Simulation summary

solute P atom at the [1-10] symmetric tilt CSL boundary Σ19(331) in FCC Cu, one solute per 1.11 nm² of boundary area; DFT-r2SCAN (remark: only its sign was checked against measurements); solute-induced change in the work of separation per solute atom in the Rice-Wang model, lowest-energy site on either fracture surface (negative = embrittling) -0.89 eV; work of separation with solute minus that without, per area (solute at the most stable site of either fracture surface) -0.13 J/m^2
W substituting for Ni at the Σ5 (310)[001] symmetric tilt grain boundary in fluorite NiSi2, one solute per 0.92 nm² of boundary area; DFT-r2SCAN (remark: not checked against measurements; may depend strongly on the coverage; the fracture surfaces are metastable; the cut leaves faces that lie above the crystal's plain ones); Rice-Wang change in cleavage work per impurity atom (negative when embrittling), impurity left in place on cleavage 0.62 eV; change in the Griffith work of interfacial separation due to the solute (solute left at the site where cleavage finds it) 0.11 J/m^2; surface segregation energy from a substitutional site in bulk NiSi2, solute left at its as-cleaved site (negative if bound) -0.20 eV
Mo substituting for Ni at the Σ9 (221)[1-10] symmetric tilt grain boundary in CsCl-type NiAl, one solute atom per 0.74 nm²; DFT-PBEsol (remark: not checked against measurements; the cut leaves faces that lie above the crystal's plain ones); solute-induced change in the work of separation per solute atom in the Rice-Wang model, lowest-energy site on either fracture surface (negative = embrittling) 0.53 eV
Pb at the Cu(111)/β-Si3N4(0001) coincidence interface, Γ = 1/0.50 atoms/nm², 9:1 interface supercell, twisted by 0°, Si3N4 lattice strained -0.3% and -0.3%; DFT-PBEsol (remark: the same calculation in r2SCAN missed its lab check; an idealized interface, with no sites tried inside the Si3N4; the conductor would break within itself first; the fracture surfaces are metastable); Rice-Wang embrittlement energy per solute atom, signed negative for embrittlers and positive for cohesion enhancers, solute ending up on the Cu fracture surface -1.72 eV
platinum impurity at the CSL Σ5 (310)[001] symmetric tilt boundary in fcc rhodium, one solute per 0.91 nm² of boundary area; DFT-r2SCAN (remark: only its sign was checked against measurements); solute-induced change in the work of separation per solute atom in the Rice-Wang model, lowest-energy site on either fracture surface (negative = embrittling) -0.17 eV; work of separation with solute minus that without, per area (solute at the most stable site of either fracture surface) -0.03 J/m^2
H_i at the (110) twin boundary in MnP-type NiSi, one solute per 0.68 nm² of boundary area; RPBE (remark: not checked against measurements; the fracture surfaces are metastable); solute-induced change in the work of separation per solute atom in the Rice-Wang model, lowest-energy site on either fracture surface (negative = embrittling) -1.41 eV
Si at the coherent interface of Cu(111) with two sheets of h-BN, one solute atom per 0.66 nm², matched at 1:1 surface cells, rotated by 0°, BN strained by 0.7% and 0.7%; r2SCAN+rVV10 (remark: the same calculation in r2SCAN missed its lab check; an idealized interface, with no sites tried inside the BN; includes a transfer of charge that parted faces wouldn't have); free-surface minus interface segregation energy per solute atom (Rice-Wang, negative = embrittling), with the solute on the BN fracture surface 4.86 eV; segregation-induced change in W_sep per unit area (solute staying on the BN fracture surface) 1.18 J/m^2
V solute at the Cu(111)∥bcc-Ta(110) CSL interface, one solute atom per 0.78 nm², with Ta strained 3.1% and -2.7% to fit a 14:10 surface-cell match at 10.2° rotation; DFT-PBEsol (remark: the same calculation in r2SCAN missed its lab check; an idealized interface, with no sites tried inside the Ta; the conductor would break within itself first); Rice-Wang embrittlement energy per solute atom, signed negative for embrittlers and positive for cohesion enhancers, solute ending up on the Cu fracture surface 0.51 eV
Cr at the Ru(0001)/Si-terminated 3C-SiC(111) coincidence interface, Γ = 1/0.76 atoms/nm², 4:3 interface supercell, twisted by 30°, SiC lattice strained 1.4% and 1.4%; DFT-r2SCAN (remark: this method missed its lab check; an idealized interface, with no sites tried inside the SiC); Rice-Wang embrittlement energy per solute atom, signed negative for embrittlers and positive for cohesion enhancers, solute ending up on the Ru fracture surface 0.07 eV; ΔW_sep per unit area, solute staying with the Ru slab on separation 0.01 J/m^2
Te at the Cu(111)/Ru(0001) coincidence interface, one solute atom per 0.72 nm², with Ru strained -2.7% and -2.7% to fit a 13:12 surface-cell match at 16.1° rotation; RPBE (remark: the same calculation in r2SCAN missed its lab check; an idealized interface, with no sites tried inside the Ru; the conductor would break within itself first); Rice-Wang embrittlement energy per solute atom, signed negative for embrittlers and positive for cohesion enhancers, solute ending up on the Ru fracture surface -2.76 eV
Al-for-Mo substitution at the commensurate interface of tetragonal MoSi2(110) with two-layer graphene, a single solute atom per 0.71 nm², 4:13 in-plane cell ratio, misoriented by 13.9°, graphene strained 2.1%/1.8%; r2SCAN+rVV10 (remark: the same calculation in r2SCAN missed its lab check; an idealized interface, with no sites tried inside the graphene); free-surface minus interface segregation energy per solute atom (Rice-Wang, negative = embrittling), with the solute on the MoSi2 fracture surface -0.20 eV; segregation-induced change in W_sep per unit area (solute staying on the MoSi2 fracture surface) -0.05 J/m^2
sulfur at the [1-10] tilt Σ3 (111) symmetric coincidence-site-lattice grain boundary in BCC W, one solute per 0.70 nm² of boundary area; DFT-PBEsol (remark: only its sign in r2SCAN was checked against measurements); solute-induced change in the work of separation per solute atom in the Rice-Wang model, lowest-energy site on either fracture surface (negative = embrittling) -1.91 eV